| compound | case | method | remark | result |
|---|---|---|---|---|
| thermal ALD of Mo on Mo(110) using MoO2(acac)2 followed by H2 | doses: 10 Pa for 2 s then 100 Pa for 10 s, with 5 s purges, acac: acetylacetonate | a mean-field microkinetic model on RPBE//rev-vdW-DF2 (worse than guessing on published processes) | this model missed its lab check; the model has no sink for the precursor's carbon, so any that stays limits growth; no growth of Mo, with solid C favoured; that may be false, as this functional puts deposition too far uphill | net Mo growth per cycle (100 °C) 0.00 atoms/nm²; net Mo growth per cycle (200 °C) 0.00 atoms/nm² |
| thermal AB-cycle ALD of MoSi2 (A = MoI4, B = SiH2I2) on Si-terminated tetragonal MoSi2(112) | doses: 10 Pa for 2 s then 100 Pa for 10 s, with 5 s purges | a mean-field microkinetic model on r2SCAN+rVV10//rev-vdW-DF2 (worse than guessing on published processes) | this model missed its lab check; growth from the precursor alone may be false; some by-products' volatility is assumed; saturation is unsure, as dense layers rebuild the surface; no growth of MoSi2; that may be false, as this functional puts deposition too far uphill; not yet steady | net Mo growth per cycle (100 °C) 0.017 atoms/nm²; net Si growth per cycle (100 °C) -0.015 atoms/nm² |
| thermal ALD of Mo3Si on Si-terminated Mo3Si(110) from MoH2Cp2, then SiH3Cl | doses: 10 Pa for 2 s then 100 Pa for 10 s, with 5 s purges | a mean-field microkinetic model on r2SCAN+rVV10//rev-vdW-DF2 (worse than guessing on published processes) | this model missed its lab check; growth from the precursor alone may be false; the model has no sink for the precursor's carbon, so any that stays limits growth; no growth of Mo3Si, with solid SiC favoured; that may be false, as this functional puts deposition too far uphill | net Mo growth per cycle (100 °C) 0.00 atoms/nm²; net Si growth per cycle (100 °C) 0.00 atoms/nm²; net Mo growth per cycle (200 °C) 0.00 atoms/nm²; net Si growth per cycle (200 °C) 0.00 atoms/nm²; net Mo growth per cycle (300 °C) 0.00 atoms/nm²; net Si growth per cycle (300 °C) 0.00 atoms/nm² |